First-principles data

Q: What does r²SCAN give for Li5Cd4In2VS12 (space group P-4)?
A: The V/N is 23 Å^3/atom.

Q: What does r²SCAN give for Ba3Bi4Rh2 (space group I212121) (treated as non-magnetic)?
A: The V/N is 33 Å^3/atom.